{"compound": "Pd6NiFe", "space_group": "P4/mmm, #123", "method": "r2SCAN", "ρλ along the worst axis [×10⁻¹⁶ Ω m²]": 10.5, "spin polarization of the current [%]": 55}
{"compound": "AlAu8Ti2", "space_group": "Immm, #71", "method": "r2SCAN", "ρλ along the worst axis [×10⁻¹⁶ Ω m²]": 40.0}
{"compound": "Ag2Ru2La7", "space_group": "Cmmm, #65", "method": "r2SCAN", "ρλ along the worst axis [×10⁻¹⁶ Ω m²]": 25.6}
{"compound": "ZnPt6Rh", "space_group": "P4/mmm, #123", "method": "r2SCAN", "ρλ along the worst axis [×10⁻¹⁶ Ω m²]": 7.22, "spin polarization of the current [%]": 17}
{"compound": "ZnCu3Ir", "space_group": "P21/m, #11", "method": "r2SCAN", "ρλ along the worst axis [×10⁻¹⁶ Ω m²]": 14.1}
{"compound": "MoNb2Ti", "space_group": "P4/mmm, #123", "method": "r2SCAN", "ρλ along the worst axis [×10⁻¹⁶ Ω m²]": 11.9}
{"compound": "Zr4GaGe3", "space_group": "Pm", "method": "r2SCAN", "ρλ along the worst axis [×10⁻¹⁶ Ω m²]": 36.3}
{"compound": "BiSn2Ba", "space_group": "Cmcm, #63", "method": "r2SCAN+rVV10", "ρλ along the worst axis [×10⁻¹⁶ Ω m²]": 50.5}
{"compound": "ZrHf2As", "space_group": "Cmcm, #63", "method": "r2SCAN", "ρλ along the worst axis [×10⁻¹⁶ Ω m²]": 40.1}
{"compound": "WV2Ti", "space_group": "P4/mmm, #123", "method": "r2SCAN", "ρλ along the worst axis [×10⁻¹⁶ Ω m²]": 7.98, "spin polarization of the current [%]": 1}
{"compound": "Co9V2Ti", "space_group": "P4/mmm, #123", "method": "r2SCAN", "ρλ along the worst axis [×10⁻¹⁶ Ω m²]": 16.4, "spin polarization of the current [%]": -45}
{"compound": "Sc5AuZn4", "space_group": "P4/mmm", "method": "r2SCAN", "ρλ along the worst axis [×10⁻¹⁶ Ω m²]": 17.6}
{"compound": "RhPt12Ga3", "space_group": "P4/mmm", "method": "r2SCAN", "ρλ along the worst axis [×10⁻¹⁶ Ω m²]": 17.3, "spin polarization of the current [%]": -8}
{"compound": "Zr6CoBi2", "space_group": "P-62m", "method": "r2SCAN", "ρλ along the worst axis [×10⁻¹⁶ Ω m²]": 54.9}
{"compound": "BaInAs2O8", "space_group": "C2/m, #12", "method": "r2SCAN", "ρλ along the worst axis [×10⁻¹⁶ Ω m²]": 374, "spin polarization of the current [%]": -100}
{"compound": "CoFe3V", "space_group": "P21/m, #11", "method": "r2SCAN", "ρλ along the worst axis [×10⁻¹⁶ Ω m²]": 15.1, "spin polarization of the current [%]": -13}
{"compound": "SrCuTe2Se4", "space_group": "I-42m", "method": "r2SCAN+rVV10", "ρλ along the worst axis [×10⁻¹⁶ Ω m²]": 49.6}
{"compound": "Ga6ZnHf", "space_group": "P4/mmm, #123", "method": "r2SCAN", "ρλ along the worst axis [×10⁻¹⁶ Ω m²]": 13.6}
{"compound": "Au2U", "space_group": "P6/mmm, #191", "method": "r2SCAN", "ρλ along the worst axis [×10⁻¹⁶ Ω m²]": 42.0}
{"compound": "Zn2Ni2Ca3Sb4", "space_group": "P-3m1, #164", "method": "r2SCAN", "ρλ along the worst axis [×10⁻¹⁶ Ω m²]": 819, "spin polarization of the current [%]": -11}
{"compound": "Al2AuBa2", "space_group": "C2/c, #15", "method": "r2SCAN", "ρλ along the worst axis [×10⁻¹⁶ Ω m²]": 56.3}
{"compound": "Pt2RhCo", "space_group": "P4mm, #99", "method": "r2SCAN", "ρλ along the worst axis [×10⁻¹⁶ Ω m²]": 9.46, "spin polarization of the current [%]": 10}
{"compound": "Rh3NdB2", "space_group": "P6/mmm, #191", "method": "r2SCAN", "ρλ along the worst axis [×10⁻¹⁶ Ω m²]": 24.1}
{"compound": "CuZn3", "space_group": "Pmmn", "method": "r2SCAN", "ρλ along the worst axis [×10⁻¹⁶ Ω m²]": 8.80}
{"compound": "Zn16CuY2", "space_group": "R3m, #160", "method": "r2SCAN", "ρλ along the worst axis [×10⁻¹⁶ Ω m²]": 20.7}
{"compound": "Mg11Pd4Pt9", "space_group": "Cmmm", "method": "r2SCAN", "ρλ along the worst axis [×10⁻¹⁶ Ω m²]": 26.1}
{"compound": "Sn2Al3PdY3", "space_group": "P-62m, #189", "method": "r2SCAN", "ρλ along the worst axis [×10⁻¹⁶ Ω m²]": 33.5}
{"compound": "La5PtGe2", "space_group": "Pbam", "method": "r2SCAN", "ρλ along the worst axis [×10⁻¹⁶ Ω m²]": 109}
{"compound": "Zn11FeHf", "space_group": "C2/m, #12", "method": "r2SCAN", "ρλ along the worst axis [×10⁻¹⁶ Ω m²]": 34.1}
{"compound": "ZnAg2Ba", "space_group": "R3m, #160", "method": "r2SCAN", "ρλ along the worst axis [×10⁻¹⁶ Ω m²]": 30.9}
{"compound": "GaTi4MgC2", "space_group": "P-6m2, #187", "method": "r2SCAN", "ρλ along the worst axis [×10⁻¹⁶ Ω m²]": 46.9}
{"compound": "AgPtLa2Ge4", "space_group": "Amm2, #38", "method": "r2SCAN", "ρλ along the worst axis [×10⁻¹⁶ Ω m²]": 33.2}